Crystal & System & Theory & Remark & Defect charge transition energy (-1/-2) above the valence band edge of orthorhombic HfO$_{2}$ [eV] & ε(-1/-2) below the CBM of orthorhombic HfO$_{2}$ [eV] & (-1/-2) charge transition level above the a-SiO$_{2}$ VBM [eV] & Thermodynamic transition level (-1/-2), energy below the conduction band minimum of amorphous SiO$_{2}$ [eV] \\
\hline
O interstitial near the o-HfO$_{2}$(100)/a-SiO$_{2}$ interface & 1.2 Å from interface 1 in a-SiO$_{2}$, bonded to 2 O for q = +2 and to 1 Hf + 1 Si for q = -2 & HSE06 & one site in one model; a metastable level; not converged with the cell's size; this method missed its lab check & 2.25 & 3.78 & 2.79 & 4.68 \\